Simulation summary

[optB88-vdW//rev-vdW-DF2] the reaction Si3H8* → SiH3SiH2* + SiH3* on Si-terminated tetragonal MoSi2(112) precovered with 3.6 (Cp) per nm², 1.65 nm² cell (remark: the same calculation in rev-vdW-DF2 missed its lab check on clean surfaces' barriers; the layer rearranges into a higher form than its reference, and a lower one may exist; the barrier may be too high, as the path starts above the reactants' lowest state; the search may have missed a lower arrangement of the layer): activation barrier for the back reaction starting from separately adsorbed products = 1.49 eV
[r²SCAN + T-matrix and Boltzmann transport] zinc-blende indium(III) arsenide, nickel on the indium site (Ni_In), neutral defect with 3 unpaired electrons, concentration 1 × 10²⁰ cm⁻³ (remark: this method missed its lab check; leaves out scattering by the defect's spin or reorientation; the change in the bonds probably reaches beyond the atoms calculated; the host's gap nearly or wholly closes in this functional): κ_lat at 300 K with the defects modeled as pure mass disorder = 21.2 W m-1 K-1, κ_lat at 300 K with the defect modeled as a pure force-constant perturbation = 18.4 W m-1 K-1
[DFT (r2SCAN)] monoclinic HfO2 (space group P21/c), Lu on Hf's site next to a vacancy of O, in its lowest form at each charge (remark: not checked against measurements): relaxation volume in charge state 0 = 2.7 Å³
[ωB97M-V/C-PCM//B3LYP-D4] the aqueous oxidation of the Si-Si bond of SiHF-Si on an edge of a ten-atom cage cut from silicon and capped with H, as on a (100) face (a cluster model of silicon) by H2O2 with HF, 3 further explicit waters, etchant at 1 mol/L, its parts already together, multistep oxidation (remark: this method missed its lab check; the change with temperature is unreliable): log10 k (Eyring, per bond, k in s⁻¹, 80 °C, 1 M preassociated etchant) = -1.0
[r²SCAN+rVV10 + harmonic transition-state theory on rescaled r²SCAN geometries and vibrations] hexagonal pentatitanium trisilicide (space group P63/mcm, no. 193), helium hopping between interstitial positions, in the (001) plane, where transport is slowest (remark: not checked against measurements): log₁₀ D (D in m²/s) at 100 °C = -38.9, log₁₀ D (D in m²/s) at 400 °C = -23.9, log₁₀ D (D in m²/s) at 800 °C = -16.9, activation energy for diffusion from the Arrhenius slope at 400 °C = 2.49 eV, common logarithm of the diffusion frequency factor D₀ in m²/s at 400 °C = -5.2
[LAK on r²SCAN geometries] amorphous gallium-zinc oxide (5:1 Ga:Zn), Ga atom (bonded to 5 O; to 6 O without the defect; 3.93 Å from the defect) at an O vacancy (charge 0; the missing O was bonded to 1 Ga and 2 Zn; nearest metals Ga at 1.5 Å, Zn at 1.6 Å, Zn at 2.5 Å, Ga at 3.2 Å and Ga at 3.5 Å) (remark: such values missed their lab check; a learned potential made the glass): ⁷¹Ga C_Q = -21.2 MHz
[r²SCAN with HSE06 band edges] cubic BAs (space group F-43m), interstitial Au, in the growth that favours it most, with chemical potentials relative to the elements of -0.12 eV for Au (remark: a lower state may be missing; not checked against measurements): E_f(q = +1, EF = E_VBM) = 6.65 eV, E_f(q = 0, EF = E_VBM) = 7.97 eV, formation energy with the Fermi level at midgap = 7.56 eV
[binary-encounter-Bethe (BEB) theory on G0W0 levels//ωB97X-D3(BJ)] gaseous RhH(PF3)2, name: hydridobis(trifluorophosphine)rhodium (remark: not checked against measurements): total electron ionization (EI) cross-section maximum = 18.9 Å², peak position of the electron-impact ionization cross section = 97 eV
[LAK with a full core hole on r²SCAN geometries] non-crystalline Ga2O3, O atom (neighbours Ga at 1.82 Å (which has 4 O), Ga at 1.89 Å (4 O), Ga at 1.93 Å (4 O)), pristine structure from quench run 5, 1 eV line broadening, absolute energy scale set by the measured peak of ZnO (remark: such values missed their lab check; a learned potential made the glass): O K-edge XANES onset energy at σ = 0.25 Mb = 533.06 eV, centroid energy of the O K-edge absorption spectrum between 528 and 548 eV = 538.86 eV, location of the 1st of 2 maxima in the O K-edge absorption cross-section = 534.5 eV, O K-edge photoabsorption peak location (no. 2 of 2) = 538.2 eV
[DFT (r2SCAN)] amorphous indium-gallium oxide (1:1 In:Ga), In atom (bonded to 6 O; 2.80 Å from the defect) at an O vacancy with one H 3.2 Å away (charge -1; as H on metal; the missing O was bonded to 3 In and 1 Ga; the metals nearest to the vacant site are Ga at 1.7 Å, In at 1.8 Å, In at 2.5 Å, Ga at 3.6 Å and Ga at 3.7 Å) (remark: not checked against measurements; a learned potential made the glass; metals trap two of the electrons, and in HSE06 such forms are almost never as stable as charge +1; without the cell's charged background, about 0.2 eV higher per unit of positive charge; with the core hole its sign may differ): In 1s binding energy shift in the initial-state approximation, relative to the In mean in the pristine film = -0.02 eV, ΔEB(In 1s, initial state) with respect to the same site in the defect-free cell = 0.19 eV
[r²SCAN-D4/SMD//B3LYP-D4] aqueous Ta-O scission with F⁻ as the etching species (TaO(OH)2-OTaO(OH)2 cluster for Ta2O5), 1 further explicit water, 1 mol/L etchant, metal-first pathway (the new group binds the metal first) (remark: this method missed its lab check; the change with temperature is unreliable; the metal has fewer neighbors than in many solids, so may react far more easily than its film; the metal may hold too few waters; with so few waters the barrier may be far off; ωB97M-V's barriers on metals are below measured ones; forms with a further bridge, which can be much lower, were left out): log10 of the reaction rate per bond in 1/s from the Eyring equation at 80 °C with 1 M etchant = 6.3
[hybrid DFT (HSE06)] N at the O site near the GaN(0001) interface with Al2O3 on top, Al2O3/GaN interface #2 (N-polar, (000-1)), 1.1 Å on the amorphous Al2O3 side, bonded to 3 Al (remark: one site in one model; this method missed its lab check): a_iso (14N, atom with the most spin, q = 0) = 26.5 MHz
[r²SCAN+rVV10] an O vacancy near the interface of SiO2 on the polar faces of 4H-SiC, 3.1 Å into the amorphous SiO2 from interface 1, the Si face, (0001), of 4H-SiC against SiO2, total charge 0, reaction: Si-Si + HF → Si-F + H-Si (remark: one path at one site in one model; not checked against measurements): ΔE‡ (forward) = 0.57 eV, ETS − EFS = 2.43 eV, energy of reaction (final minus initial state) = -1.86 eV
[RPBE] Mn substituting for Ni at the coincidence interface of NiAl(110) with N-terminated wurtzite AlN(000-1), one solute atom per 0.93 nm², matched at 8:11 surface cells, rotated by 12.4°, AlN strained by 3.7% and -2.7% (remark: not checked against measurements; an idealized interface, with no sites tried inside the AlN): segregation energy at the most stable site, relative to a substitutional site in bulk NiAl (negative = favorable segregation) = -0.92 eV
[optB88-vdW on rev-vdW-DF2 geometries] bare Ti(0001) surface, ordered monolayer of the amine C8H19N (R-NH2 → RNH2*, R = octyl), 2-molecule cell, 5.39 molecules/nm² (remark: this kind of calculation missed its lab check; r2SCAN+rVV10's magnetism here may be an artefact; such changes were mostly too negative; noisy by about 0.05 eV; without spin, though the layer may be magnetic; its size may be too small, as electrons may leak into the layer): overlayer-induced change in work function ΔW = -2.92 eV
[RPBE on r²SCAN geometries] hexagonal titanium diboride (space group P6/mmm, no. 191), indium on the titanium site (In_Ti), rich limits from the elemental reference phases or the onset of spontaneous vacancy formation, neglecting secondary compound phases (remark: not checked against measurements; may not be converged with the cell's size): defect formation energy of dissolved In, Ti-rich chemical potentials, bulk In reference = 6.79 eV, defect formation energy of dissolved In, B-rich chemical potentials, bulk In reference = 3.68 eV
[rev-vdW-DF2] surface reaction of adsorbed Zr(C2H5)I3 with adsorbed H, giving adsorbed ZrI3 and C2H6, on the Al-terminated (110) face of D0₂₃-type ZrAl3 (remark: this method puts whole depositions too far uphill): reaction energy with each species adsorbed separately = 0.09 eV
[rev-vdW-DF2] clean Ir(111) surface, band of the symmetric Ir-O stretch of OH bonded to two Ir (one mode per cell) at the reacting site before the step OH* → O* + H* (earlier: OH is adsorbed alone), cell covering 1.0 square nanometres: ⟨d⟩ of the stretching bonds = 2.157 Å
[DFT (r2SCAN)] hexagonal lanthanum(III) oxide, iron on the lanthanum site (Fe_La), M_tot = 5 μ_B at q = 0, M_tot = 4 μ_B at q = -1 (remark: one vibration describes it poorly; the host also self-traps holes; such values missed their lab check): PL band width W(0 K) for hole capture by the -1 state = 0.37 eV
[r²SCAN on r²SCAN+rVV10 geometries] isolated slab of 6 cation layers cleaved from bulk Fm-3m fluorite CeO2 parallel to (111), p(1×2), clean surfaces, 1 Hf on Ce sites per 102 Å², dopants one cation layer below the surface (remark: the same calculation in r2SCAN+rVV10 missed its lab check): segregation energy from the film's middle (negative if favorable) = -0.040 eV per Hf
[r²SCAN+rVV10] bare α-quartz SiO2(0001), closed by siloxane bridges, surface Si atom (bonded to 4 O, and to O of the adsorbate; 0.3 Å below the adsorbate-free surface's top heavy atom) beside intact adsorbed AlMe2(OiPr), coverage 0.70 per nm²: d_min(Si–O) = 1.63 Å, Si-O bond length (max) = 1.72 Å, d(Si–O_ads) = 1.87 Å
[hybrid DFT (HSE06)] substitutional nitrogen (N_O) near the interface in an amorphous HfO2-on-In3GaZn2O8 stack, both layers amorphous, d = 0.5 Å from interface 1 into a-In3GaZn2O8, first shell 1 Ga / 1 Hf / 1 Zn (remark: one site in one model; a metastable level; the glass itself may hold the carrier; includes a wider rearrangement of the stack; not converged with the cell's size; this method missed its lab check): Fermi level above the amorphous In3GaZn2O8 VBM at which charge states +3 and +2 have equal formation energy = 1.65 eV, (+3/+2) charge transition level below the CBM of amorphous In3GaZn2O8 = 0.62 eV, Fermi level above the amorphous HfO2 VBM at which charge states +3 and +2 have equal formation energy = 2.04 eV, (+3/+2) charge transition level below the CBM of amorphous HfO2 = 3.51 eV, Fermi level above the amorphous In3GaZn2O8 VBM at which charge states +2 and +1 have equal formation energy = 1.54 eV, (+2/+1) charge transition level below the CBM of amorphous In3GaZn2O8 = 0.72 eV
[r²SCAN ΔSCF] 4H-carborundum, beryllium on the silicon site complexed with fluorine on the carbon site (Be_Si–F_C), 4H polytype, charge +1, on the C site with 4 Si at 1.89 Å and the Si site with 4 C at 1.89 to 1.90 Å, atom: Be with 3 C at 1.79 to 1.80 Å, part of the defect (remark: such values missed their lab check, which had only other elements): Be 1s XPS chemical shift vs. Be on the Si site (q = -2) = 1.79 eV
[r²SCAN+rVV10] LaF3(0001), ligand transfer F* + SOCl2 → Cl* + SOFCl, which hands Cl to a top La atom (originally bonded to 9 F), simulation cell with a 1.33 nm² cross-section parallel to the surface: bond distance of the new Cl–La bond in the final state = 2.92 Å
[hybrid DFT (HSE06)] cubic Zn3MgSe4 (space group P-43m, no. 215), gadolinium on the magnesium site (Gd_Mg), ordered alloy: shortest Gd–Se bond length, q = +1 = 2.72 Å, Gd off-site displacement, q = +1 = 0.01 Å
[r²SCAN+rVV10] CoCl2(10-14) with an extra CoCl2 formula unit, reaction Co* + 2 Cl* + 2 Hacac(g) → Co(acac)2(g) + 2 HCl(g) at the added Co atom (originally bonded to 4 Cl), simulation cell with a 1.49 nm² cross-section parallel to the surface (remark: this method missed its lab check on which materials etch; another spin state is close in energy): overall reaction energy per atom removed = 0.84 eV
[RPBE] B at the coincidence interface of Ir(111) with N-terminated WC-type TaN(0001), one solute atom per 1.02 nm², matched at 16:13 surface cells, rotated by 13.9°, TaN strained by 2.7% and 2.7% (remark: not checked against measurements; an idealized interface, with no sites tried inside the TaN): solute binding energy at the most stable site relative to an interstitial site in bulk Ir, negative if bound = -1.60 eV
[HSE06 ΔSCF] a-HfO2/a-In2O3 stack, O atom (bonded to 1 Al at 1.82 Å and 2 In at 2.09 to 2.28 Å; bonded to the added Al; 3.2 Å into the amorphous In2O3 from the interface) at Al on In's site with added H (charge +3; 4.1 Å into the amorphous In2O3 from the interface) in a stack (remark: atoms' shifts narrowly missed their lab check; one small model of the interface; includes a wider rearrangement of the stack): O 1s core-level shift with respect to the mean binding energy in the interior of a-In2O3 without the defect = 0.26 eV
[r²SCAN+rVV10] cation-codoped polar orthorhombic ZrO2 containing Sr (3.12% of cation sites) and W (3.12% of cation sites), all stresses relaxed to zero, one SQS model Zr30SrWO64, homogeneous (not domain-wall) switching with polar and spacer layers swapped: volume per cation at the transition state = 34.37 Å³, calculated VBM–CBM gap (at the transition state) = 3.17 eV
[DFT (r2SCAN)] amorphous In-Ga-Zn oxide (In:Ga:Zn = 1:2:1), O atom (bonded to 2 In and 1 Zn; 3.58 Å from the defect) at an O vacancy (charge +2; the missing O was bonded to 1 In, 1 Ga and 1 Zn; nearest metals Ga at 1.9 Å, Zn at 2.1 Å, In at 3.0 Å, In at 3.1 Å and In at 3.4 Å) (remark: such values missed their lab check; a learned potential made the glass; the structure isn't a minimum in HSE06; includes a lasting rearrangement of the glass): ¹⁷O quadrupolar coupling constant C_Q = 5.73 MHz, EFG tensor asymmetry = 0.30
[PW6B95-D3(BJ)//ωB97X-D3(BJ)] product-complex minimum on the gas-phase potential energy surface for the protolysis SiF2(NH2)2 + NH3 → SiF(NH2)3 + HF, in the singlet electronic state (remark: not checked against measurements): relative enthalpy ΔH at 298 K (isolated reactants taken as zero) = 49.5 kJ mol⁻¹
[DFT (r2SCAN)] amorphous phase of In-Ga-Zn-O with 2:1:3 cation stoichiometry, O atom (bonded to 1 In and 3 Zn; 3.69 Å from the defect) at interstitial H (charge -1; as a hydroxyl; nearest metals Zn at 2.5 Å, Zn at 2.6 Å, In at 2.8 Å, Ga at 3.0 Å and In at 3.2 Å) (remark: such values missed their lab check; a learned potential made the glass; it may ionize in a larger cell; metals trap two of the electrons, and in HSE06 such forms are almost never as stable as charge +1; includes a lasting rearrangement of the glass): ¹⁷O quadrupolar coupling constant C_Q = -2.02 MHz, EFG tensor asymmetry = 0.46